bare Cu(111) versus methylated amorphous SiO2 (a model of SiOCH), with 2.8 Si-CH3 and 1.4 OH per nm², initial uptake of RuO4 after the inhibitor pivalic acid (100 Pa; a full layer wherever it stays), precursor at 10 Pa by transition-state theory on rev-vdW-DF2//r2SCAN+rVV10 (no better than guessing on published processes) (remark: this method missed its lab check on sticking probabilities; first steps on ideal surfaces, not a film's selectivity; one patch of a glass that a learned potential made; the slab may have a lower form; this approach missed its lab check on selectivity; uptake on Cu(111) is rough; uptake on SiOCH may be too low) => lg of the substrate-to-substrate uptake rate ratio, Cu(111) divided by SiOCH, T = 150 °C 13.8, lg of the substrate-to-substrate uptake rate ratio, Cu(111) divided by SiOCH, T = 250 °C 11.9, lg of the substrate-to-substrate uptake rate ratio, Cu(111) divided by SiOCH, T = 350 °C 10.6